## Cs$_{2}$ZrGe$_{3}$O$_{9}$ (P6$_{3}$/m, no. 176)
r²SCAN results
average electron effective mass: 0.49 m_e

## Mg5HfAu6 (Immm)
r²SCAN results
average Mg Bader charge: 1.62 e
average Hf Bader charge: 1.82 e
average Au Bader charge: -1.65 e

## Cu$_{3}$CrF$_{8}$ (C2, no. 5)
r2SCAN+U results
remark: elastically unstable
ρ$_{calc}$: 4.23 g/cc

## Nb$_{6}$CS$_{2}$ (P2$_{1}$/c, no. 14)
r²SCAN results
ε$_{2}$ at 0.5 eV excluding the intraband (Drude) term: 105
ε$_{2}$ at 0.75 eV excluding the intraband (Drude) term: 73
ε$_{2}$ at 1 eV excluding the intraband (Drude) term: 51
ε$_{2}$ at 1.25 eV excluding the intraband (Drude) term: 41
ε$_{2}$ at 1.5 eV excluding the intraband (Drude) term: 33
ε$_{2}$ at 2 eV excluding the intraband (Drude) term: 25

## Cs$_{2}$HgI$_{4}$ (P2$_{1}$/m, no. 11)
r2SCAN+rVV10 results
compression modulus: 11 GPa

## NaAgSn$_{2}$I$_{6}$ (R3, no. 146)
r2SCAN+rVV10 results
nearest-neighbour Ag–I distance: 3.02 angstrom
nearest-neighbour Na–I distance: 3.12 angstrom
nearest-neighbour Sn–I distance: 3.15 angstrom

## Pd$_{2}$CuSb (Fm-3m, no. 225)
r²SCAN results
Pd 4d PDOS per atom integrated over occupied states: 9.4
mean energy of the filled palladium 4d states measured from the Fermi level: -3.38 eV
Cu 3d PDOS per atom integrated over occupied states: 9.8
mean energy of the filled copper 3d states measured from the Fermi level: -2.51 eV
Sb 5s PDOS per atom integrated over occupied states: 1.6
mean energy of the filled antimony 5s states measured from the Fermi level: -10.28 eV

## MgPdAs (P4/nmm, no. 129)
r²SCAN results
ratio of absorption cross-section to particle volume for a small sphere suspended in water at wavelengths of 400 to 700 nm: 15 μm²/μm³
ratio of absorption cross-section to particle volume for a small sphere suspended in water at wavelengths of 700 to 1350 nm: 14 μm²/μm³

## CaCo2PtSi2 (Imma)
r²SCAN results
real part of the dielectric constant at a wavelength of 633 nm: -0.80
dielectric loss factor ε″ at 633 nm wavelength: 19

## Cu$_{2}$Zn$_{3}$(AsO$_{4}$)$_{4}$ (P1, no. 1)
r²SCAN results
stiffness matrix element C$_{44}$: 27.7 GPa
stiffness matrix element C$_{55}$: 38.9 GPa
stiffness matrix element C$_{66}$: 22.8 GPa
stiffness matrix element C$_{14}$: 3.3 GPa
stiffness matrix element C$_{15}$: -13.2 GPa
stiffness matrix element C$_{16}$: 6.1 GPa

## Y$_{2}$MnRh$_{3}$ (R-3m, no. 166)
r²SCAN results
V$_{zz}$ at the Y nucleus: 2.14 ×10²¹ V/m²
η of the EFG at Y: 0.32
V$_{zz}$ at the Mn nucleus: -4.28 ×10²¹ V/m²
η of the EFG at Mn: 0.09
absolute value of eQV_zz/h at the manganese nucleus: 34.2 MHz
position of the highest-frequency peak in the manganese NQR spectrum: 10.2 MHz

## MgPt6Ga8 (R-3)
r²SCAN results
compression modulus: 149 GPa

## Nb$_{2}$Pt$_{9}$Al (P4/mmm, no. 123)
r²SCAN results
absolute value of eQV_zz/h at the aluminum nucleus: 0.928 MHz
position of the highest-frequency peak in the aluminum NQR spectrum: 0.278 MHz

## SrFeCoSi$_{2}$ (I-4m2, no. 119)
r²SCAN results
CIE 1976 lightness: 70
colour parameter a*: -2
CIE b*: 2
C* (CIELAB color): 3

## ScAlGe (Cmcm)
r²SCAN results
Ge 4p PDOS per atom integrated over occupied states: 3.2
mean energy of the filled germanium 4p states measured from the Fermi level: -3.24 eV

## RuCuAl$_{2}$ (Cmme, no. 67)
r²SCAN results
average Ru Bader charge: -2.93 e
average Cu Bader charge: -0.75 e
average Al Bader charge: 1.84 e

## Mg$_{4}$In$_{2}$N (I4$_{1}$/amd, no. 141)
r²SCAN results
In 5s PDOS per atom integrated over occupied states: 1.5
mean energy of the filled indium 5s states measured from the Fermi level: -5.78 eV
In 5p PDOS per atom integrated over occupied states: 3.2
mean energy of the filled indium 5p states measured from the Fermi level: -2.72 eV
N 2p PDOS per atom integrated over occupied states: 5.0
mean energy of the filled nitrogen 2p states measured from the Fermi level: -3.89 eV

## Na₂LiGaP₂ (sodium lithium gallium phosphide) (Ibam, No. 72)
r²SCAN results
electron DOS effective mass: 1.1 m_e
300 K effective density of conduction-band states N$_{C}$: 2.9e+19 per cm³
ΔE to next CB: 1.11 eV
hole mass: 0.80 m_e
hole DOS effective mass: 0.94 m_e
N$_{V}$ (300 K): 2.3e+19 per cm³

## Y$_{4}$GaTeSe$_{2}$ (P2/m, no. 10)
r2SCAN+rVV10 results
average volume per atom: 25.7 Å^3/atom

## Sr$_{2}$N$_{2}$Cl (C2/c, no. 15)
HSE results
size of the largest magnetic moment inside any nitrogen atomic sphere: 0.14 μB

## FeNiRh$_{4}$Al$_{2}$ (P4/mmm, no. 123)
r²SCAN results
Fe 3d PDOS per atom integrated over occupied states: 6.4
mean energy of the filled iron 3d states measured from the Fermi level: -4.21 eV
Ni 3d PDOS per atom integrated over occupied states: 8.6
mean energy of the filled nickel 3d states measured from the Fermi level: -2.32 eV
Rh 4d PDOS per atom integrated over occupied states: 8.4
mean energy of the filled rhodium 4d states measured from the Fermi level: -3.16 eV

## Ca$_{2}$CdUS$_{6}$ (R3, no. 146)
r2SCAN+rVV10 results
average Ca Bader charge: 1.54 e
average Cd Bader charge: 1.04 e
average U Bader charge: 2.19 e
average S Bader charge: -1.05 e

## TlAg$_{2}$TcCl$_{8}$ (P-1, no. 2)
HSE results
computed band-gap energy: 0.69 eV

## Ba$_{2}$Mg$_{4}$InSi$_{3}$ (P-4m2, no. 115)
r²SCAN results
Ba 5p PDOS per atom integrated over occupied states: 6.0
mean energy of the filled barium 5p states measured from the Fermi level: -13.55 eV
In 5s PDOS per atom integrated over occupied states: 1.6
mean energy of the filled indium 5s states measured from the Fermi level: -5.19 eV
In 5p PDOS per atom integrated over occupied states: 2.8
mean energy of the filled indium 5p states measured from the Fermi level: -2.02 eV

## Rb$_{3}$PaPu$_{2}$Se$_{6}$ (C2/m, no. 12)
HSE results
computed band-gap energy: 0.41 eV

## Ca$_{2}$LaZn$_{3}$ (Cmmm, no. 65)
r²SCAN results
nearest-neighbour La–Zn distance: 3.16 angstrom
nearest-neighbour Ca–Zn distance: 3.18 angstrom

## Y$_{3}$PdIn$_{3}$Si$_{2}$ (P-62m, no. 189)
r²SCAN results
V$_{zz}$ at the Y nucleus: -1.17 ×10²¹ V/m²
η of the EFG at Y: 0.25
V$_{zz}$ at the Pd nucleus: -0.05 ×10²¹ V/m²
η of the EFG at Pd: 0.00
absolute value of eQV_zz/h at the palladium nucleus: 0.821 MHz
position of the highest-frequency peak in the palladium NQR spectrum: 0.246 MHz

## Mn2Ni4GaAl (P4/mmm)
r²SCAN results
magnetisation μ$_{0M}$: 1.17 T
spin polarization at the Fermi level: -10 %

## C$_{9}$H$_{15}$GdO$_{12}$ (Cc, no. 9)
r2SCAN+rVV10 results
electron DOS effective mass: 4.9 m_e
300 K effective density of conduction-band states N$_{C}$: 2.7e+20 per cm³
CB1–CB2 separation within the CBM spin channel: 0.09 eV
separation between the spin-up and spin-down conduction band minima: 0.00 eV
hole mass: 3.2 m_e
hole DOS effective mass: 6.0 m_e

## Cu2MnSnSeS3 (Cm)
r²SCAN results
compression modulus: 69 GPa

## Mg$_{4}$MnSe$_{5}$ (Cm, no. 8)
r2SCAN+rVV10 shifted to the HSE06 gap results
direct optical absorption onset E$_{onset}$ at 1 μm⁻¹: 3.49 eV
computed blueshift of the absorption onset from the bandgap: 0.06 eV
direct optical absorption onset E$_{onset}$ at 10 μm⁻¹: 3.92 eV
coefficient of direct absorption for 589 nm light: 0.00 per μm
theoretical maximum power conversion efficiency of a 0.5 μm thick solar cell from direct absorption: 1.3 %

## Sc$_{4}$AuGeO (Cmcm, no. 63)
r²SCAN results
electronic DOS at the Fermi energy: 0.53 per eV per atom